| Crystal | Space group | Functional | Remark | Magnetic moment [μB per atom] |
|---|---|---|---|---|
| triclinic CoSeO3·H2O | P-1, No. 2 | r²SCAN+U | - | 0.0 |
| orthorhombic Fe2BaRaO5 | Immm, No. 71 | r2SCAN | - | 0.0 |
| monoclinic HfMnF8 | C2/c, No. 15 | r²SCAN+rVV10 | - | 0.0 |
| cubic Os2NbHf | Fm-3m, No. 225 | r2SCAN | - | 0.0 |
| GeVO4 | Pmmm | r²SCAN+U | the magnetic order is undecided | 0.2 |
| rhombohedral Ca2Na | R-3m, No. 166 | PBE+D3 | - | 0.0 |
| hexagonal InPt2Sc | P63/mmc, No. 194 | r2SCAN | - | 0.0 |
| tetragonal RbBF4 (rubidium fluoroborate) | P42/nmc, No. 137 | r2SCAN | - | 0.0 |
| rhombohedral Sn5Bi2I10 | R-3m, No. 166 | r²SCAN+rVV10 | - | 0.0 |
| orthorhombic FeCsOS | Ima2, No. 46 | r2SCAN | - | 0.0 |
| trigonal GaLiCs2F6 | P-3m1, No. 164 | HSE06 | - | 0.0 |
| 3R-indium zinc sulfide | - | r2SCAN | - | 0.0 |